According to r2SCAN meta-GGA, a (100)-oriented surface of cubic AlCu in P2_13 has a work function φ of 4.39 eV. According to HSE06 hybrid DFT, orthorhombic TaLiO3 in Pnna has a calculated minimum direct band gap of 4.71 eV. Experiment gives TaLiO3 (R3c) a smallest direct gap of 4.9 eV (298 K). According to r2SCAN+rVV10, monoclinic GaPdF7 in C2/c has a total magnetic moment per atom of 0.00 Bohr magnetons per atom. According to DFT-LDA, a (100)-oriented surface of cubic Ba3RaO4 in Pm-3m has a surface energy of 0.40 J m-2. According to r2SCAN meta-GGA, hexagonal Al3Au2O6 in P-62m has a mean atomic volume of 11.6 Å^3/atom. According to r2SCAN meta-GGA, Co2RhPt in Cmcm has a mean atomic volume of 12.9 Å^3/atom. At the r2SCAN+rVV10 level, rhombohedral CdHgTeS in R3m shows a G of 13 GPa and a Young's modulus E of 37 GPa. At the DFT (PBEsol) level, tetragonal Ag5W11V20Ti4 in P4/mmm shows a G of 41 GPa and a Young's modulus E of 115 GPa. According to r2SCAN meta-GGA, rhombohedral Zn2LiPSe in R3m has a high-frequency dielectric constant ε_∞ (r2SCAN) of 7.53. According to r2SCAN meta-GGA, tetragonal NiYSi in I4_1md has a bulk elastic modulus of 117 GPa. According to r2SCAN, against HSE06's band edges, Si_{Al} in AlYO3 perovskite has a defect donor level below the conduction band edge of 0.78 eV, an acceptor ionization energy ΔE_A from the valence band edge of 6.58 eV and a deepest defect transition level, from the nearer of the VBM and CBM of 0.78 eV. At the r2SCAN+rVV10 level, monoclinic HgCu2SiTe3S in Cm shows a G of 24 GPa and a Young's modulus E of 64 GPa.